r-BN (space group R3m), neutral B interstitial, 50-atom cell by rVV10 => net spin moment of the cell 1 μB, largest spin moment on one atom 0.153 μB
Ga6N5P (space group R3), neutral vacant N site (site 1 of 3), 24-atom simulation cell by r2SCAN+D4 => net spin moment of the cell 1 μB, largest spin moment on one atom 0.088 μB
YFeC (space group P42/mmc), Sr substituting for Y, 1 in 8 by r2SCAN meta-GGA (remark: doubtful) => net spin moment of the cell 14.52 μB
Ga2SeS (space group R3m), neutral antisite Se on the Ga sublattice (next to 1 Ga and 3 Se), 28-atom simulation cell by r2SCAN meta-GGA => net spin moment of the cell 3.001 μB, largest spin moment on one atom 0.594 μB